When cotunnite-type MnF2 in Pnma is calculated with r²SCAN+rVV10 (remark: not the ground state), the E$_{form}$ is -2.9 eV per atom. In experiments on MnF2 (P42/mnm), the formation enthalpy is -190 kcal/mol, or -2.75 eV/atom (298 K).

We ran PET-OMat-S (machine-learned potential) on Sr$_3$Mg$_3$In$_8$ in Immm and found that its E$_{form}$ is -0.3 eV per atom.

We ran MACE-MPA-0 (machine-learned potential) on RbNa5As2 in Immm and found that its E$_{form}$ is -0.4 eV per atom.

When CdNiF$_4$ in Cmmm is calculated with r²SCAN+rVV10 (remark: doubtful: it includes the strain energy of another functional's geometry), the E$_{form}$ is -2.3 eV per atom.

When Ni$_2$PtF$_8$ in C2/m is calculated with r²SCAN+rVV10 (remark: not the ground state), the E$_{form}$ is -1.9 eV per atom.

When Hf$_3$Ir$_5$ in Pbam is calculated with LAK (remark: doubtful: it includes the strain energy of another functional's geometry), the E$_{form}$ is -1.0 eV per atom.

We ran OFR2 on Au$_2$AgIn$_2$ in Pmmn (remark: doubtful: it includes the strain energy of another functional's geometry) and found that its E$_{form}$ is -0.2 eV per atom.

We ran BEEF-vdW on Sc$_5$ZrP$_6$ in C2/m (remark: doubtful: it includes the strain energy of another functional's geometry) and found that its E$_{form}$ is -1.5 eV per atom.

We ran LAK on LuClBr$_2$ in C2/m (remark: doubtful: it includes the strain energy of another functional's geometry) and found that its E$_{form}$ is -2.4 eV per atom.

When CoMn$_2$S$_4$ in C2/m is calculated with PET-OMat-S (machine-learned potential) (remark: not the ground state), the E$_{form}$ is -0.6 eV per atom.

When Zr$_2$VS$_4$Te$_2$ in Cm is calculated with DFT (r2SCAN) (remark: doubtful: it includes the strain energy of another functional's geometry), the E$_{form}$ is -1.3 eV per atom.

When Sc$_2$LiGa$_2$ in P4/mbm is calculated with WC (remark: doubtful: it includes the strain energy of another functional's geometry), the E$_{form}$ is -0.5 eV per atom.

When Tl2HfCl4Br2 in C2/m is calculated with DFT (PBEsol), the E$_{form}$ is -1.5 eV per atom.

When MoRuGe$_4$ in P2$_1$/m is calculated with DFT (r2SCAN), the E$_{form}$ is -0.1 eV per atom.

When Sc$_2$S$_2$Se in Immm is calculated with GAM (remark: doubtful: it includes the strain energy of another functional's geometry), the E$_{form}$ is -1.4 eV per atom.

We ran BEEF-vdW on minium (lead(II,IV) oxide) (remark: doubtful: it includes the strain energy of another functional's geometry) and found that its E$_{form}$ is -1.1 eV per atom. Experimentally, Pb3O4 (P42/mbc) has a formation enthalpy of -734.7 kJ/mol (tetragonal, 298 K).